Calculated properties

formula	symmetry	theory	E_form [eV/atom]
MgHf2Ni4Al	P-3m1	MACE-MPA-0 (machine-learned potential)	-0.50
W2MoGe3Si3	I4mm	PET-OMAD-S (machine-learned potential)	-0.29